formula & space group & method & dE_g/dP (HSE06) [meV per GPa] & dE_g/d(ln V) (HSE06) [eV] \\
\hline
B2CaO6Ti & R-3 & HSE06, on r2SCAN's cells & 24.3 & -2.99 \\